Within PBE, a (010) slab of orthorhombic PdBa2O3 (Immm, No. 71) (4.1 Å thick film) is found to have an electron affinity χ of 2.30 eV.
A (110) slab of cubic CaCl2 (Fm-3m, No. 225) (9.4 Å thick film) was studied in PBE, where its electron affinity χ equals 1.85 eV.